Calculated properties

α-AlF₃, Nb substituting for Al | DD-RSH-CAM | emission width at 300 K (hole capture at charge 0): 0.90 eV
YAG (Y₃Al₅O₁₂), Cd substituting for Al, Wyckoff 16a site, 6-fold coordinated by O, mean neighbour distance 1.92 Å | HSE (remark: a lower state may be missing; not checked against measurements) | emission width at 300 K (electron capture at charge 0): 0.62 eV
zincblende BN, Sr substituting for B | DD-RSH-CAM (remark: not converged with the cell's size; this method missed its lab check on levels) | emission width at 300 K (electron capture at charge 0): 0.66 eV
trigonal LiNbO₃, Re substituting for Nb | HSE | emission width at 300 K (hole capture at charge +1): 0.75 eV
zincblende CdS, Pt interstitial | HSE (remark: a lower state may be missing; this method missed its lab check on levels) | emission width at 300 K (electron capture at charge +1): 0.37 eV
ordered In₀.₂₅Al₀.₇₅P (space group P4̄3m), B interstitial, ordered alloy | HSE (remark: a lower state may be missing; a charge may not be stable; this method missed its lab check on levels) | emission width at 300 K (hole capture at charge 0): 0.24 eV
Al7BN8 (space group Cm), Si on N's site, an ordered alloy, on the 2a site with 1 B + 3 Al neighbours at a mean 1.83 Å | DD-RSH-CAM (remark: this method missed its lab check on levels) | emission width at 300 K (hole capture at charge -1): 0.58 eV
ordered Mg₀.₂₅Zn₀.₇₅Se (space group P4̄3m), Re substituting for Zn, ordered alloy | DD-RSH-CAM | emission width at 300 K (hole capture at charge 0): 0.39 eV